{"formula": "tetragonal Ni₅Mn₂Sb", "sg": "I4/mmm, tetragonal", "xc": "HSE06", "remark": "doubtful: the run may have ended in a false, metastable or unconverged electronic or spin state", "density of states within about 0.2 eV of the Fermi level [states/eV per atom]": 0.357, "spin polarisation near the Fermi level [%]": -43.28}
{"formula": "monoclinic WSn₂S₆", "sg": "C2/m, monoclinic", "case": "uniaxial [010] strain of +1%", "xc": "rev-vdW-DF2", "density of states within about 0.2 eV of the Fermi level [states/eV per atom]": 0.506, "energy relative to the unstrained cell [meV/atom]": 0.519, "uniaxial stress, positive in tension [GPa]": 0.963}
{"formula": "tetragonal CuFeS₂", "sg": "I-4, tetragonal", "case": "uniaxial [001] strain of +1.5%", "xc": "optB88-vdW", "density of states within about 0.2 eV of the Fermi level [states/eV per atom]": 0.282}
{"formula": "monoclinic FeGaSi", "sg": "C2/m, monoclinic", "xc": "r2SCAN", "density of states within about 0.2 eV of the Fermi level [states/eV per atom]": 0.539, "spin polarisation near the Fermi level [%]": -31.73, "largest spin moment on one atom [μB]": 0.773}
{"formula": "tetragonal LaCu₂Ga₂", "sg": "P4/nmm, tetragonal", "case": "same cell size and shape as LaIr₂Ga₂", "xc": "r2SCAN", "density of states within about 0.2 eV of the Fermi level [states/eV per atom]": 0.600}
{"formula": "cubic Pb₂FeMoO₆", "sg": "Fm-3m, cubic", "case": "same cell size and shape as Ba₂FeMoO₆", "xc": "WC", "density of states within about 0.2 eV of the Fermi level [states/eV per atom]": 0.211, "spin polarisation near the Fermi level [%]": -99.25, "largest spin moment on one atom [μB]": 3.606}
{"formula": "Co4Pd3Pt2", "sg": "C2/m", "xc": "PBEsol", "density of states within about 0.2 eV of the Fermi level [states/eV per atom]": 0.981, "spin polarisation near the Fermi level [%]": -63.43, "largest spin moment on one atom [μB]": 1.947}
{"formula": "cubic In₇Te", "sg": "Fm-3m, cubic", "case": "ε = +1.6% along [111], all other strain components zero", "xc": "r2SCAN", "remark": "doubtful: the k-mesh, or the interpolation on it, may be too coarse", "density of states within about 0.2 eV of the Fermi level [states/eV per atom]": 0.353}
{"formula": "rhombohedral Co₄Al₃Si", "sg": "R3, rhombohedral", "case": "[1-100], [0001] shear strain component = +1.8%", "xc": "MS-B86bl", "density of states within about 0.2 eV of the Fermi level [states/eV per atom]": 0.744}
{"formula": "monoclinic HfH₄", "sg": "C2/c, monoclinic", "case": "at p = 2 GPa", "xc": "r2SCAN+rVV10", "density of states within about 0.2 eV of the Fermi level [states/eV per atom]": 0.045}
{"formula": "RhAg2Cu2Al5", "sg": "Cm", "xc": "r2SCAN", "density of states within about 0.2 eV of the Fermi level [states/eV per atom]": 0.262}
{"formula": "hexagonal YRu₂Hg₃", "sg": "P6/mmm, hexagonal", "case": "same cell size and shape as YRu₂Zn₃", "xc": "rev-vdW-DF2", "density of states within about 0.2 eV of the Fermi level [states/eV per atom]": 1.079, "spin polarisation near the Fermi level [%]": 3.08, "largest spin moment on one atom [μB]": 0.305}
{"formula": "monoclinic CrV₂Te₄", "sg": "C2/m, monoclinic", "xc": "r2SCAN", "density of states within about 0.2 eV of the Fermi level [states/eV per atom]": 0.447, "spin polarisation near the Fermi level [%]": 23.13, "largest spin moment on one atom [μB]": 3.141}
{"formula": "tetragonal PtPd₂Tl", "sg": "P4/mmm, tetragonal", "case": "+1.6% (001) biaxial strain, out-of-plane dimension fixed", "xc": "MS-B86bl", "density of states within about 0.2 eV of the Fermi level [states/eV per atom]": 0.882, "mean Fermi velocity [10⁵ m/s]": 3.228}
{"formula": "trigonal TiPt₂S₂Se₄", "sg": "P-3m1, trigonal", "case": "+2% (0001) biaxial strain, out-of-plane dimension fixed", "xc": "r2SCAN+D3(BJ)", "density of states within about 0.2 eV of the Fermi level [states/eV per atom]": 0.265, "energy relative to the unstrained cell [meV/atom]": 9.589, "mean in-plane stress, positive in tension [GPa]": 3.704}
{"formula": "Co3Ru2Cu2", "sg": "C2/m", "xc": "r2SCAN", "density of states within about 0.2 eV of the Fermi level [states/eV per atom]": 0.781, "spin polarisation near the Fermi level [%]": -5.28, "largest spin moment on one atom [μB]": 1.960}
{"formula": "orthorhombic CeGa", "sg": "Cmcm, orthorhombic", "case": "-2% (001) biaxial strain", "xc": "PBEsol", "remark": "doubtful", "density of states within about 0.2 eV of the Fermi level [states/eV per atom]": 3.622}
{"formula": "rhombohedral Sc₂TeS", "sg": "R3m, rhombohedral", "case": "+2% (10-10) biaxial strain, out-of-plane dimension fixed", "xc": "r2SCAN", "remark": "doubtful: the k-mesh, or the interpolation on it, may be too coarse", "density of states within about 0.2 eV of the Fermi level [states/eV per atom]": 0.240, "mean Fermi velocity [10⁵ m/s]": 2.659}
{"formula": "tetragonal PbSiAs₂", "sg": "I-42d, tetragonal", "xc": "optB88-vdW", "density of states within about 0.2 eV of the Fermi level [states/eV per atom]": 0.030}
{"formula": "antiperovskite Sc₃InN", "sg": "Pm-3m, cubic", "case": "at p = 3 GPa", "xc": "r2SCAN", "density of states within about 0.2 eV of the Fermi level [states/eV per atom]": 0.464}
{"formula": "cubic Ni₆BBi₂", "sg": "Fm-3m, cubic", "case": "ε = +1% along [110], all other strain components zero", "xc": "PBEsol", "density of states within about 0.2 eV of the Fermi level [states/eV per atom]": 0.906, "energy relative to the unstrained cell [meV/atom]": 0.641, "uniaxial stress, positive in tension [GPa]": 1.734}
{"formula": "1T-ZrTe₂", "sg": "P-3m1, trigonal", "xc": "optPBE-vdW", "density of states within about 0.2 eV of the Fermi level [states/eV per atom]": 0.306, "mean Fermi velocity [10⁵ m/s]": 4.016}
{"formula": "triclinic MoCo₃SiGe₃", "sg": "P1, triclinic", "xc": "BEEF-vdW", "density of states within about 0.2 eV of the Fermi level [states/eV per atom]": 0.867}
{"formula": "orthorhombic PdZn", "sg": "Pmmn, orthorhombic", "xc": "r2SCAN", "density of states within about 0.2 eV of the Fermi level [states/eV per atom]": 0.297, "mean Fermi velocity [10⁵ m/s]": 9.095, "shear modulus (Hill average) [GPa]": 31.05, "Young's modulus (Hill average) [GPa]": 86.75, "Poisson's ratio (Hill average)": 0.397, "longitudinal speed of sound in a polycrystal [km/s]": 4.266}
{"formula": "SnGeP2", "sg": "I-42d", "xc": "r2SCAN-L", "density of states within about 0.2 eV of the Fermi level [states/eV per atom]": 0.184}
{"formula": "orthorhombic Fe₃Co₃Mn₂", "sg": "Fmmm, orthorhombic", "xc": "HSE06", "density of states within about 0.2 eV of the Fermi level [states/eV per atom]": 0.256, "spin polarisation near the Fermi level [%]": -13.06, "largest spin moment on one atom [μB]": 3.688}
{"formula": "orthorhombic Sr₄Sn₃Si", "sg": "Pmm2, orthorhombic", "xc": "PBEsol", "density of states within about 0.2 eV of the Fermi level [states/eV per atom]": 0.456}
{"formula": "antiperovskite Mn4N", "sg": "Pm-3m", "xc": "HSE06", "density of states within about 0.2 eV of the Fermi level [states/eV per atom]": 0.519, "spin polarisation near the Fermi level [%]": -80.92, "shear modulus (Hill average) [GPa]": 35.46, "Young's modulus (Hill average) [GPa]": 96.52, "elastic constant C11 [GPa]": 146.9, "elastic constant C12 [GPa]": 100.2}
{"formula": "tetragonal BaSc₂SnO₆", "sg": "P4/mmm, tetragonal", "xc": "rSCAN", "density of states within about 0.2 eV of the Fermi level [states/eV per atom]": 0.610}
{"formula": "Ir3AgCu2Al2", "sg": "Pmmm", "xc": "rMGGAC", "density of states within about 0.2 eV of the Fermi level [states/eV per atom]": 0.420}
{"formula": "hexagonal BaPt₃Cu₂", "sg": "P6/mmm, hexagonal", "xc": "r2SCAN+SOC", "density of states within about 0.2 eV of the Fermi level [states/eV per atom]": 0.480}
{"formula": "tetragonal U₃Si₂Ge₂", "sg": "I4/mmm, tetragonal", "xc": "HISS", "density of states within about 0.2 eV of the Fermi level [states/eV per atom]": 0.603}